Simulation summary

r2SCAN on r2SCAN+rVV10 geometries run on vacuum-separated Hf0.5Zr0.5O2 (101) slab containing 8 cation planes and constructed from the non-centrosymmetric orthorhombic structure (space group Pca2_1), polar axis along c, alternating Hf and Zr planes, 1 OH⁻ adsorbed on the positive surface and 1 H⁺ on the negative surface per 37 Å² cell (remark: not checked against measurements) finished: surface energy σ (mean of both faces, relative to the crystal and free H2O at 0 K) = 1.3 J m-2, relative energy ΔE taking the bulk m-phase (P21/c) and isolated H2O at 0 K as zero = 416.0 meV per cation, energy of the parent bulk crystal relative to the bulk monoclinic (P21/c) phase = 54.6 meV per cation, reaction energy relative to the bare film per pair of charges added to the surfaces, with uptake of H2O (negative if favorable) = -3.181 eV
r2SCAN+rVV10 run on MFM capacitor of tetragonal (P4mm) BaTiO3 (001) with its Ir-terminated IrAl(001) top and bottom electrodes shorted, t_FE = 17 cation layers, TiO2-terminated, IrAl (CsCl type) strained to the FE lattice, sharp interfaces, single domain, layer index starting at the interface at the tail of P (remark: not checked against measurements; the electrode is strained by up to 6.2%) finished: cation–anion polar displacement along the film normal in cation plane 1 = 0.04 angstrom, cation–anion polar displacement along the film normal in cation plane 2 = 0.10 angstrom, cation–anion polar displacement along the film normal in cation plane 3 = 0.11 angstrom, cation–anion polar displacement along the film normal in cation plane 4 = 0.10 angstrom, cation–anion polar displacement along the film normal in cation plane 5 = 0.11 angstrom, cation–anion polar displacement along the film normal in cation plane 6 = 0.09 angstrom
r2SCAN run on beta-Si3N4, manganese interstitial (remark: a lower state may be missing) finished: μ_Mn in the PAW sphere at defect charge state q = +2 = 4.50 μB, μ_Mn in the PAW sphere at defect charge state q = +1 = 3.71 μB, μ_Mn in the PAW sphere at defect charge state q = 0 = 3.03 μB, μ_Mn in the PAW sphere at defect charge state q = -2 = 3.15 μB, μ_Mn in the PAW sphere at defect charge state q = -3 = 3.39 μB, μ_Mn in the PAW sphere at defect charge state q = -4 = 1.03 μB
ωB97M-V//ωB97X-D3(BJ) run on gaseous Al(CH3CH(CH3)O)(CH2)(CH3) finished: spin multiplicity M of the ground electronic state = 2
RPBE ΔSCF on r2SCAN+rVV10 geometries run on Mo(110)-(2×1) with 0.5 ML of O in threefold hollow sites, Al atom (bonded to O and 2 C, and to O of the surface) of intact adsorbed AlMe2(OiPr), adsorbed at an areal density of 0.89/nm² (remark: not checked against measurements; at best metastable, as a reacted form is lower) finished: core-level Al 2p3/2 binding-energy shift (relative to Al bonded to O and 2 C in gaseous AlMe2(OiPr), after adding the adsorbate-free surface's work function) = -1.20 eV
r2SCAN on HSE06 geometries run on monoclinic HfO2 in P21/c, no. 14, substitutional zirconium impurity at the hafnium site, charge -1, spin 1/2, about C1 symmetry, nucleus: Hf with 7 O at 2.05 to 2.25 Å, 5.77 Å from the atom with the most spin finished: net spin within the atom's Voronoi cell = 0.007 electrons
HSE06 on r2SCAN+rVV10 geometries run on Pca2₁ ZrO2 with 3.12% Mg on cation sites, compensated by vacancies on 1.56% of O sites, (001) film, ε_xx = ε_yy = 0%, single SQS cell (Zr31MgO63), lowest unconstrained switching pathway found, 32 f.u. switched finished: computed band gap (at the transition state) = 5.4 eV
scalar-relativistic MP2 run on an isolated pair of neutral B and Fe atoms, lowest electronic state found, relative to the separate atoms (remark: not checked against measurements) finished: pair potential V(r) at r = 0.8 Å = 46.90 eV, pair potential V(r) at r = 0.9 Å = 25.17 eV, pair potential V(r) at r = 1.2 Å = 2.957 eV, pair potential V(r) at r = 1.5 Å = -0.081 eV
ωB97M-V//ωB97X-D3(BJ) run on the gas-phase dissociation Sn(nBu)Cl2 → Sn(nBu)Cl + Cl (remark: not checked against measurements) finished: ΔE_diss(0 K) = 2.56 eV
transition-state theory on ωB97M-V//r2SCAN+rVV10 run on α-cristobalite SiO2(101) with 4.9 single Si-OH groups per nm², reaction O-SiMe3* + HfCl4 → O-HfCl3* + SiMe3Cl (inhibitor's displacement; following O-H* + SiMe3(NMe2) → O-SiMe3* + HNMe2; the grafted Si is bonded to one O of the surface), 1.63 nm² surface cell (remark: not checked against measurements) finished: common logarithm of the barrier-crossing frequency per free site, in s⁻¹, from the gas at 1 Torr and 200 °C = -9.0, common logarithm of the barrier-crossing frequency per free site, in s⁻¹, from the gas at 1 Torr and 300 °C = -7.6, common logarithm of the barrier-crossing frequency per free site, in s⁻¹, from the gas at 1 Torr and 400 °C = -6.5, log10 k_ads→TS (k in s⁻¹) at 100 °C = -13.8, log10 k_ads→TS (k in s⁻¹) at 200 °C = -8.5, log10 k_ads→TS (k in s⁻¹) at 300 °C = -5.0
HSE06 on r2SCAN geometries run on a-InGaZnO4, O atom (bonded to 1 In, 1 Ga and 1 Zn; 3.12 Å from the defect) at an O vacancy holding one H (charge +1; as H on metal; the missing O was bonded to 3 In and 1 Zn; nearest metals Zn at 2.1 Å, In at 2.1 Å, In at 2.6 Å, In at 2.8 Å and Ga at 3.0 Å) (remark: such values missed their lab check; a learned potential made the glass; the structure isn't a minimum in HSE06) finished: ¹⁷O quadrupolar coupling constant C_Q = 5.13 MHz
r2SCAN run on amorphous oxide of In and Ga in the atomic ratio 1:2, O atom (neighbours Ga at 1.93 Å (which has 6 O), Ga at 1.97 Å (5 O), Ga at 2.20 Å (4 O), In at 2.21 Å (6 O); 3.07 Å from the defect) at an O vacancy holding one H (charge 0; as H on metal; the missing O was bonded to 2 In and 1 Ga; nearest metals In at 1.8 Å, Ga at 1.9 Å, In at 2.4 Å, Ga at 3.2 Å and Ga at 3.3 Å) (remark: a learned potential made the glass; it may ionize in a larger cell; this form is never the stable one in HSE06) finished: s contribution to the local spin moment in the PAW sphere = 0.005 electrons, p-orbital spin population in the atom's PAW sphere = 0.044 electrons
r2SCAN-D4//ωB97X-D3(BJ) run on the gas-phase dissociative electron attachment e⁻ + RuO2Br → RuO2⁻ + Br (remark: not checked against measurements) finished: 0 K thermochemical threshold energy = 1.03 eV
r2SCAN run on rhombohedral (R3m) InGaZnO4 in which 4% of the Ga is replaced by Ti ([Ti] = 4.9×10²⁰ cm⁻³), Ga and Zn on separate crystal planes, periodically arranged neutral dopants, cell fixed to the undoped r2SCAN one, spin-orbit interaction omitted (remark: not checked against measurements) finished: electron Fermi energy (E_F − E_c) with the donors replaced by host atoms and their electrons compensated by jellium = 0.789 eV
PBEsol run on Si(110) surface with all other sites capped by H, band of the antisymmetric stretch of H bonded to two Si (one mode per cell) at the reacting site after the step SiH3* → SiH* + H2(g) (at two bonded surface atoms (Si-SiH3 and Si-H)), cell area 1.3 nm² (remark: the product may have lower forms) finished: harmonic vibrational wavenumber ν̃ = 1555 cm^-1
r2SCAN with a full core hole run on amorphous oxide with a metal composition of In:Ga:Zn = 10:1:1, O atom (neighbours In at 2.08 Å (which has 5 O), In at 2.17 Å (5 O), In at 2.31 Å (6 O), In at 2.42 Å (6 O); 2.47 Å from the defect) at an O vacancy (charge +2; the missing O was bonded to 4 In; nearest metals In at 2.3 Å, In at 2.4 Å, In at 2.4 Å, In at 2.8 Å and In at 3.4 Å), broadening width 1 eV, energies corrected to reproduce the experimental peak in ZnO (remark: not checked against measurements; a learned potential made the glass) finished: peak absorption cross section at the oxygen K edge (1st peak out of 4) = 0.89 Mb, cross section at the 2nd of 4 maxima in the O K-edge NEXAFS = 0.69 Mb, O K-edge XAS peak height (absolute cross section, 3rd of 4 peaks) = 0.59 Mb, oxygen K-edge X-ray absorption cross section at peak 4 of 4 = 0.46 Mb